First-principles data

formula & system & functional & remark & Ni-Br distance at the transition state (a bond that the reaction forms) [Å] & O-H distance at the transition state (a bond that the reaction forms) [Å] & Br-H distance at the transition state (a bond that the reaction breaks) [Å] & O-Ni distance at the transition state (a bond that the reaction breaks, shortest of 3) [Å] & O-Ni distance at the transition state (a bond that the reaction breaks, longest of 3) [Å] & lower bound on the transition state's imaginary frequency [cm-1] \\
\hline
NiO (100) surface, no adsorbates & etch step *Ni + *OH + HBr(g) → *Ni-Br + H2O(g) (HBr turning OH into H2O; once the site has reacted with 1 HBr), 1.38 nm² cell & r²SCAN+rVV10 & no Hubbard U & 2.58 & 1.37 & 1.61 & 2.21 & 2.27 & 485 \\